| formula | symmetry | method | small-sphere absorption in water over the 400–700 nm range [μm²/μm³] | small-sphere absorption in water over the 700–1350 nm range [μm²/μm³] |
|---|---|---|---|---|
| Al$_2$CuTi | P4/mmm | r2SCAN meta-GGA | 15 | 7.0 |
| Sc2Ag8Zn | C2/m | r2SCAN meta-GGA | 19 | 6.2 |
| Ir$_5$NiRh$_4$ | P4/mmm | r2SCAN meta-GGA | 6.7 | 1.7 |
| Ba4LaSe5 | I4/mmm | r2SCAN+rVV10 | 1.5 | 7.5 |
| La2MgAs2 | P4/mbm | r2SCAN+rVV10 | 12 | 2.8 |
| Y3ScMg4 | P4/mmm | r2SCAN meta-GGA | 21 | 6.9 |
| Hf$_2$Ni$_2$Pt | P4/mbm | r2SCAN meta-GGA | 15 | 5.5 |
| CuLaZn$_{11}$ | C2/m | r2SCAN meta-GGA | 10 | 3.4 |
| AlPdRuTi | P4mm | r2SCAN meta-GGA | 9.1 | 4.7 |
| CaLa$_3$Pd$_8$ | R3m | r2SCAN meta-GGA | 14 | 5.2 |
| GaGeLa$_3$ | Pmmn | r2SCAN meta-GGA | 19 | 6.0 |
| LaNi$_3$Si$_2$ | P6$_3$/mmc | r2SCAN meta-GGA | 21 | 7.2 |